DFT results

the zirconium tantalum silicide ZrTaSi [No. 62] was studied in r2SCAN, where its magnetization M equals 0.00 μB/atom.

AgMg2AlTe4 [I-42m] was studied in r2SCAN+rVV10 with independent particles and HSE06's gap, where absorption reaches 1 per μm, where its photon energy at which the absorption coefficient reaches 1 μm⁻¹ equals 2.79 eV.

the scandium bismuth telluride Sc4Bi3Te [No. 65] was studied in the Boltzmann equation for a metal (on r2SCAN's electron-phonon coupling, with PBEsol's spin-orbit correction), where its electronic mean free path ℓ at T = 300 K from r²SCAN, with any spin–orbit coupling correction included equals 9.8 nm, its ρ_ph(300 K) from r2SCAN with any SOC correction equals 27.03 uOhm cm, its r2SCAN square-wire resistivity ρ (w = 8 nm, T = 300 K, any SOC correction included) equals 43.2 uOhm cm, its Drude momentum relaxation time of electrons at 300 K in r2SCAN, with any spin-orbit coupling correction included equals 17.5 fs, its resistivity anisotropy ρ_max/ρ_min equals 1.05 and its smallest principal value of the phonon-limited resistivity tensor at 300 K equals 26.19 uOhm cm.

Within LDA, the Zr-Zn-Al compound Zr2ZnAl3 [No. 194] is found to have a calculated VBM–CBM gap of 0.00 eV.

Within r2SCAN, the (112) surface of MnNiAs [Pnma] is found to have a specific surface energy of 1.01 J m-2.

the mercury zinc telluride Hg2ZnTe3 [No. 9] (temperature: 300, mass of: Hg, mass: 112.4) was studied in Boltzmann equation in r2SCAN+rVV10, with Hg's mass set to 112.4, where its wave-like tunneling fraction of the lattice thermal conductivity at 300 K from the Boltzmann transport equation in r2SCAN with the mass of one element altered equals 15.29 %, its relative weight of four-phonon processes in the scattering of heat-conducting phonons at 300 K after changing the mass of one atomic species (r2SCAN Boltzmann transport) equals 34.5 %, its phonon MFP at 50% κ_L accumulation at 300 K from the r2SCAN BTE with the atomic mass of one element modified equals 21.7 nm, its κ_ph,a (300 K, r2SCAN BTE, modified mass for one atomic species) equals 0.93 W m-1 K-1, its κ_l,b (300 K, BTE, r2SCAN, mass substitution on one element) equals 0.75 W m-1 K-1 and its c-axis lattice thermal conductivity at 300 K from the Boltzmann transport equation in r2SCAN with the atomic mass of one element altered equals 0.88 W m-1 K-1.

V2WMo [F-43m] was studied in r2SCAN, from the optical spectrum, where its intraband plasma frequency equals 7.23 eV.

Within r2SCAN, the (311) facet of copper cobalt selenide CuCo4Se8 [No. 216] (no spin) is found to have a specific surface energy of 0.60 J m-2.

Within r2SCAN with independent particles and HSE06's gap, where absorption reaches 1 per μm, the strontium gallium oxide Sr3Ga4O9 [No. 2] (gap: HSE06, wavelength: 589, thickness: 500) (remark: by direct transitions alone, 0.17 eV above the indirect gap) is found to have a photon energy at which the absorption coefficient reaches 1 μm⁻¹ of 4.93 eV.

Within HSE06, the strontium cerium oxide Sr6CeO8 [No. 225] is found to have a calculated direct gap E_g^dir of 4.76 eV, a ρ of 4.88 g/cm³ and a decomposition energy (negative if stable) of 27 meV atom⁻¹.

iron diboride [No. 62] was studied in PBEsol, where its modulus of elasticity in shear equals 249 GPa and its Young's modulus equals 598 GPa.

Within r2SCAN+U, nickel stannate [No. 148] is found to have a MFP above which phonons contribute half of κ_L at 300 K from the Boltzmann transport equation with r²SCAN+U of 108.3 nm and a four-phonon contribution to the total scattering rate of heat-carrying phonons at 300 K (BTE, r2SCAN+U) of 3.0 %.